First-principles data

Calculations on the reaction La-O + HCl → La-Cl + H-O of one molecule with one La-O bond in non-crystalline La2O3 (at one 2.41 Å bond picked as typical, with the attacked La bonded to 6 O, and the leaving O to 4 La at angles of 95°, 98° and 110° to the bond) with PBE0-D3(BJ) on r²SCAN+rVV10 geometries (remark: a learned potential made the glass; the molecule falls apart with no barrier; the attacked bond doesn't fully break) yield a computed supercell band gap at Γ in the product state of 5.62 eV. Calculations on the reaction Al-O + NH3 → Al-NH2 + H-O of one molecule with one Al-O bond in non-crystalline Al2SiO5 (at one 1.7 Å bond picked for a low transition state, with the attacked Al bonded to 4 O, and the leaving O to 2 Al at an angle of 126° to the bond) with r²SCAN+rVV10 (remark: a learned potential made the glass; the attacked bond doesn't fully break) yield a computed band gap E_g at Γ for the transition structure of 4.64 eV and a computed supercell band gap at Γ in the product state of 4.69 eV. Calculations on the reaction Ge-S + NH3 → Ge-NH2 + H-S of one molecule with one Ge-S bond in amorphous GeS2 (at one 2.22 Å bond picked as typical, with the attacked Ge bonded to 4 S, and the leaving S to 2 Ge at an angle of 100° to the bond) with PBE0-D3(BJ) on r²SCAN+rVV10 geometries (remark: a learned potential made the glass; the highest of 2 saddles) yield a computed band gap E_g at Γ for the transition structure of 2.69 eV. Calculations on the reaction Al-O + HCl → Al-Cl + H-O of one molecule with one Al-O bond in non-crystalline LaAlO3 (at one 1.73 Å bond picked as typical, with the attacked Al bonded to 4 O, and the leaving O to 2 Al and 2 La at angles of 84°, 118° and 131° to the bond) with r²SCAN+rVV10 (remark: a learned potential made the glass; the molecule falls apart with no barrier; the attacked bond doesn't fully break) yield a computed supercell band gap at Γ in the product state of 3.94 eV. Calculations on the reaction Ti-O + H2 → Ti-H + H-O of one molecule with one Ti-O bond in non-crystalline SrTiO3 (at one 1.99 Å bond picked as typical, with the attacked Ti bonded to 5 O, and the leaving O to 2 Ti and 2 Sr at angles of 86°, 97° and 101° to the bond) with PBE0-D3(BJ) on r²SCAN+rVV10 geometries (remark: a learned potential made the glass) yield a computed gamma-point energy gap of the simulation cell before exposure to the molecule of 5.50 eV and a computed E_g(Γ) of the cell in the reactant complex of 5.45 eV. With PBE0-D3(BJ) on r²SCAN+rVV10 geometries, we obtain for the reaction Ga-O + NH3 → Ga-NH2 + H-O of one molecule with one Ga-O bond in non-crystalline InGaZnO4 (at one 2 Å bond picked for a low transition state, with the attacked Ga bonded to 5 O, and the leaving O to 2 Ga and 2 In at angles of 93°, 100° and 121° to the bond) (remark: a learned potential made the glass; the attacked bond doesn't fully break) a computed band gap E_g at Γ for the transition structure of 3.06 eV and a computed supercell band gap at Γ in the product state of 3.21 eV. With PBE0-D3(BJ) on r²SCAN+rVV10 geometries, we obtain for the reaction Hf-O + CH3OH → Hf-OCH3 + H-O of one molecule with one Hf-O bond in non-crystalline HfSiO4 (at one 2.11 Å bond picked as typical, with the attacked Hf bonded to 6 O, and the leaving O to 1 Si and 2 Hf at angles of 92° and 135° to the bond) (remark: a learned potential made the glass) a computed gamma-point energy gap of the simulation cell before exposure to the molecule of 6.57 eV and a computed E_g(Γ) of the cell in the reactant complex of 6.70 eV. Calculations on the reaction Al-O + H2 → Al-H + H-O of one molecule with one Al-O bond in non-crystalline Zr2Al2O7 (at one 1.73 Å bond picked as typical, with the attacked Al bonded to 4 O, and the leaving O to 2 Al and 1 Zr at angles of 117° and 130° to the bond) with PBE0-D3(BJ) on r²SCAN+rVV10 geometries (remark: a learned potential made the glass; the attacked bond doesn't fully break) yield a computed band gap E_g at Γ for the transition structure of 4.83 eV and a computed supercell band gap at Γ in the product state of 5.41 eV. With PBE0-D3(BJ) on r²SCAN+rVV10 geometries, we obtain for the reaction Ga-O + HBr → Ga-Br + H-O of one molecule with one Ga-O bond in non-crystalline Ga2O3 (at one 2.01 Å bond picked as typical, with the attacked Ga bonded to 6 O, and the leaving O to 3 Ga at angles of 112° and 136° to the bond) (remark: a learned potential made the glass) a computed gamma-point energy gap of the simulation cell before exposure to the molecule of 4.58 eV. Calculations on the reaction As-As + HF → As-F + H-As of one molecule with one As-As bond in non-crystalline As2Se3 (at one 2.51 Å bond picked as typical, with the attacked As bonded to 2 Se and 1 As, and the leaving As to 2 Se and 1 As at angles of 94° and 101° to the bond) with PBE0-D3(BJ) on r²SCAN+rVV10 geometries (remark: a learned potential made the glass; the highest of 3 saddles; a higher saddle may lie on the way) yield a computed band gap E_g at Γ for the transition structure of 2.47 eV. Calculations on the reaction Al-N + CH3OH → Al-OCH3 + H-N of one molecule with one Al-N bond in non-crystalline AlN (at one 1.92 Å bond picked as typical, with the attacked Al bonded to 4 N, and the leaving N to 4 Al at angles of 102°, 106° and 124° to the bond) with r²SCAN+rVV10 (remark: a learned potential made the glass; the molecule falls apart with no barrier; the attacked bond doesn't fully break) yield a computed supercell band gap at Γ in the product state of 3.20 eV. With r²SCAN+rVV10, we obtain for the reaction Ge-O + HBr → Ge-Br + H-O of one molecule with one Ge-O bond in non-crystalline GeO2 (at one 1.74 Å bond picked for a low transition state, with the attacked Ge bonded to 4 O, and the leaving O to 2 Ge at an angle of 131° to the bond) (remark: a learned potential made the glass; the attacked bond doesn't fully break; a higher saddle may lie on the way) a computed band gap E_g at Γ for the transition structure of 2.39 eV. Calculations on the reaction Si-Si + HCl → Si-Cl + H-Si of one molecule with one Si-Si bond in silicon-rich amorphous SiN:H network in which H makes up 13% of the atoms (Si52N56H16 cell) (at one 2.44 Å bond picked as typical, with the attacked Si bonded to 3 N and 1 Si, and the leaving Si to 3 N and 1 Si at angles of 90°, 114° and 119° to the bond) with PBE0-D3(BJ) on r²SCAN+rVV10 geometries (remark: the glass is a bond-switching model) yield a computed gamma-point energy gap of the simulation cell before exposure to the molecule of 3.99 eV, a computed E_g(Γ) of the cell in the reactant complex of 3.96 eV, a computed band gap E_g at Γ for the transition structure of 3.94 eV and a computed supercell band gap at Γ in the product state of 4.01 eV. Calculations on the reaction Si-O + CH3OH → Si-OCH3 + H-O of one molecule with one Si-O bond in borophosphosilicate glass (Si28B6P4O75, B:P:Si = 3:2:14) (at one 1.6 Å bond picked as typical, with the attacked Si bonded to 4 O, and the leaving O to 2 Si at an angle of 138° to the bond) with PBE0-D3(BJ) on r²SCAN+rVV10 geometries (remark: the glass is a bond-switching model) yield a computed gamma-point energy gap of the simulation cell before exposure to the molecule of 7.63 eV, a computed E_g(Γ) of the cell in the reactant complex of 7.32 eV and a computed supercell band gap at Γ in the product state of 7.46 eV. Calculations on the reaction Ti-O + NH3 → Ti-NH2 + H-O of one molecule with one Ti-O bond in non-crystalline TiSi2O6 (at one 2.18 Å bond picked for a low product, with the attacked Ti bonded to 6 O, and the leaving O to 3 Ti at angles of 92° and 98° to the bond) with PBE0-D3(BJ) on r²SCAN+rVV10 geometries (remark: a learned potential made the glass) yield a computed gamma-point energy gap of the simulation cell before exposure to the molecule of 5.79 eV, a computed E_g(Γ) of the cell in the reactant complex of 5.57 eV, a computed band gap E_g at Γ for the transition structure of 5.44 eV and a computed supercell band gap at Γ in the product state of 5.55 eV. Calculations on the reaction Si-O + H2S → Si-SH + H-O of one molecule with one Si-O bond in fluorosilicate glass (SiOF) with 7% F (modelled as Si36F8O68) (at one 1.62 Å bond picked as typical, with the attacked Si bonded to 4 O, and the leaving O to 2 Si at an angle of 142° to the bond) with PBE0-D3(BJ) on r²SCAN+rVV10 geometries (remark: the glass is a bond-switching model) yield a computed gamma-point energy gap of the simulation cell before exposure to the molecule of 8.47 eV, a computed E_g(Γ) of the cell in the reactant complex of 6.11 eV, a computed band gap E_g at Γ for the transition structure of 6.67 eV and a computed supercell band gap at Γ in the product state of 7.02 eV. With PBE0-D3(BJ) on r²SCAN+rVV10 geometries, we obtain for the reaction Hf-O + NH3 → Hf-NH2 + H-O of one molecule with one Hf-O bond in amorphous HfAl2O5 (at one 2 Å bond picked as typical, with the attacked Hf bonded to 7 O, and the leaving O to 1 Al and 2 Hf at angles of 103° and 121° to the bond) (remark: a learned potential made the glass; the attacked bond doesn't fully break) a computed band gap E_g at Γ for the transition structure of 6.14 eV and a computed supercell band gap at Γ in the product state of 5.99 eV. With PBE0-D3(BJ) on r²SCAN+rVV10 geometries, we obtain for the reaction Mg-O + HCl → Mg-Cl + H-O of one molecule with one Mg-O bond in non-crystalline MgSiO3 (at one 2.1 Å bond picked as typical, with the attacked Mg bonded to 5 O, and the leaving O to 1 Si and 3 Mg at angles of 89°, 94° and 141° to the bond) (remark: a learned potential made the glass; the molecule falls apart with no barrier) a computed supercell band gap at Γ in the product state of 5.91 eV. Calculations on the reaction Si-O + H2S → Si-SH + H-O of one molecule with one Si-O bond in non-crystalline Si2N2O (at one 1.64 Å bond picked as typical, with the attacked Si bonded to 1 O and 3 N, and the leaving O to 2 Si at an angle of 114° to the bond) with r²SCAN+rVV10 (remark: a learned potential made the glass) yield a computed gamma-point energy gap of the simulation cell before exposure to the molecule of 3.21 eV and a computed E_g(Γ) of the cell in the reactant complex of 3.35 eV. Calculations on the reaction Si-H + NH3 → Si-NH2 + H2 of one molecule with one Si-H bond in hydrogenated amorphous silicon (a-Si:H) containing 10% hydrogen (H12Si108 supercell) (at one 1.5 Å bond picked for a low transition state, with the attacked Si bonded to H at 1.50, Si at 2.32, Si at 2.36 and Si at 2.37 Å, and the leaving H to 1 Si) with PBE0-D3(BJ) on r²SCAN+rVV10 geometries (remark: a learned potential made the glass; the highest of 2 saddles) yield a computed band gap E_g at Γ for the transition structure of 2.05 eV. With PBE0-D3(BJ) on r²SCAN+rVV10 geometries, we obtain for the reaction Ta-N + H2S → Ta-SH + H-N of one molecule with one Ta-N bond in non-crystalline Ta3N5 (at one 2.06 Å bond picked for a low transition state, with the attacked Ta bonded to 6 N, and the leaving N to 3 Ta at angles of 100° and 144° to the bond) (remark: a learned potential made the glass) a computed gamma-point energy gap of the simulation cell before exposure to the molecule of 3.05 eV. With PBE0-D3(BJ) on r²SCAN+rVV10 geometries, we obtain for the reaction Si-O + HCl → Si-Cl + H-O of one molecule with one Si-O bond in amorphous Hf2Si2O5N2 (at one 1.58 Å bond picked for a low transition state, with the attacked Si bonded to 4 O, and the leaving O to 1 Si and 1 Hf at an angle of 139° to the bond) (remark: a learned potential made the glass) a computed gamma-point energy gap of the simulation cell before exposure to the molecule of 4.85 eV. With PBE0-D3(BJ) on r²SCAN+rVV10 geometries, we obtain for the reaction Si-O + H2 → Si-H + H-O of one molecule with one Si-O bond in normal-density SiO2 continuous random network generated by bond switching (at one 1.62 Å bond picked as typical, with the attacked Si bonded to 4 O, and the leaving O to 2 Si at an angle of 127° to the bond) (remark: the glass is a bond-switching model) a computed gamma-point energy gap of the simulation cell before exposure to the molecule of 8.31 eV, a computed E_g(Γ) of the cell in the reactant complex of 8.37 eV, a computed band gap E_g at Γ for the transition structure of 7.08 eV and a computed supercell band gap at Γ in the product state of 7.96 eV. With PBE0-D3(BJ) on r²SCAN+rVV10 geometries, we obtain for the reaction Si-N + HBr → Si-Br + H-N of one molecule with one Si-N bond in amorphous SiOCN with 11 at.% H (Si40O40N18C10H14 model) (at one 1.74 Å bond picked as typical, with the attacked Si bonded to 3 O and 1 N, and the leaving N to 1 H and 2 Si at angles of 107° and 139° to the bond) (remark: the glass is a bond-switching model; the attacked bond doesn't fully break) a computed band gap E_g at Γ for the transition structure of 6.07 eV and a computed supercell band gap at Γ in the product state of 5.82 eV.